Simulation summary

At the PBEsol level, BiRh2Te3 (Pc) shows a density ρ of 9.79 g/cc and an electronic density of states at the Fermi level N(E<sub>F</sub>) of 0.63 per eV per atom.